Computed values

According to ωB97X-D3(BJ), the gas-phase insertion NbCl5 + SiCl2 → Nb(SiCl3)Cl4 has a d(Nb-Cl) for the reacting bond of reactant 1 of 2.30 Å, a MBO(Nb–Cl) for the reacting bond in the first reactant of 1.13 and a net charge on the Nb atom in reactant 1 by Hirshfeld partitioning of 0.74 e.
At the ωB97X-D3(BJ) level, the metathesis reaction Nb(CH₃)₃Cl₂ + AlH₃ → NbH(CH₃)₃Cl + AlH₂Cl in the gas phase shows a d(Nb-Cl) for the reacting bond of reactant 1 of 2.32 Å, a MBO(Nb–Cl) for the reacting bond in the first reactant of 1.15, a net charge on the Nb atom in reactant 1 by Hirshfeld partitioning of 0.79 e, a R_Al–H (reacting bond in reactant 2) of 1.59 Å, a Mayer bond order of the reacting Al-H bond in the second reactant of 0.95 and a Hirshfeld charge on Al in the second reactant of 0.49 e.
At the ωB97X-D3(BJ) level, the reactant complex of the gas-phase ligand exchange NbCl5 + Al(C2H5)3 → Nb(C2H5)Cl4 + Al(C2H5)2Cl (singlet) shows a distance between the Nb and Cl atoms whose bond is broken in the reaction of 2.41 Å, a Nb-Cl Mayer bond order (bond broken by the reaction) of 0.86, a distance between the Al and C atoms whose bond is broken in the reaction of 2.00 Å, an Al-C Mayer bond order (bond broken by the reaction) of 0.86, a Nb-C bond distance (bond that forms during the reaction) of 2.73 Å and a Mayer bond order for the niobium–carbon bond established in the course of the reaction of 0.30.
At the ωB97X-D3(BJ) level, the gas-phase ligand exchange Nb(CH3)3Cl2 + BH3 → NbH(CH3)3Cl + BH2Cl shows a d(Nb-Cl) for the reacting bond of reactant 1 of 2.32 Å, a MBO(Nb–Cl) for the reacting bond in the first reactant of 1.15, a net charge on the Nb atom in reactant 1 by Hirshfeld partitioning of 0.79 e, a R_B–H (reacting bond in reactant 2) of 1.20 Å, a Mayer bond order of the reacting B-H bond in the second reactant of 0.98 and a Hirshfeld charge on B in the second reactant of 0.18 e.
At the ωB97X-D3(BJ) level, the metathesis reaction NbCl₅ + Zn(C₂H₅)₂ → Nb(C₂H₅)Cl₄ + Zn(C₂H₅)Cl in the gas phase shows a d(Nb-Cl) for the reacting bond of reactant 1 of 2.30 Å, a MBO(Nb–Cl) for the reacting bond in the first reactant of 1.13, a net charge on the Nb atom in reactant 1 by Hirshfeld partitioning of 0.74 e, a R_Zn–C (reacting bond in reactant 2) of 1.96 Å, a Mayer bond order of the reacting Zn-C bond in the second reactant of 0.97 and a Hirshfeld charge on Zn in the second reactant of 0.48 e.
At the ωB97X-D3(BJ) level, the metathesis reaction NbCl₅ + AlH₃ → NbHCl₄ + AlH₂Cl in the gas phase shows a d(Nb-Cl) for the reacting bond of reactant 1 of 2.30 Å, a MBO(Nb–Cl) for the reacting bond in the first reactant of 1.13, a net charge on the Nb atom in reactant 1 by Hirshfeld partitioning of 0.74 e, a R_Al–H (reacting bond in reactant 2) of 1.59 Å, a Mayer bond order of the reacting Al-H bond in the second reactant of 0.95 and a Hirshfeld charge on Al in the second reactant of 0.49 e.
At the ωB97X-D3(BJ) level, the gas-phase silylation TS for Nb(CH₃)₃Cl₂ + SiH₄ → Nb(SiH₃)(CH₃)₃Cl + HCl (via the spin-singlet route) shows a breaking Nb–Cl bond length of 3.32 Å, a Mayer bond order of the scissile niobium–chlorine bond of 0.23, a breaking H–Si bond length of 2.16 Å, a Mayer bond order of the scissile hydrogen–silicon bond of 0.07, a length of the developing niobium–silicon bond of 2.59 Å and a Nb–Si Mayer bond order (forming bond) of 0.96.
At the ωB97X-D3(BJ) level, the bimolecular gas-phase insertion step SiH₂ + Nb(CH₃)₃Cl₂ → Nb(SiH₂Cl)(CH₃)₃Cl (remark: the bond is only partly broken in the product) shows a r_Nb–Cl (broken bond, product geometry) of 2.80 Å, a Mayer bond order of the broken Nb-Cl bond in the product of 0.36, a newly formed Nb–Si bond distance in the product of 2.49 Å, a MBO of the newly formed Nb–Si bond in the product of 0.96, a newly formed Si–Cl bond distance in the product of 2.12 Å and a MBO of the newly formed Si–Cl bond in the product of 0.90.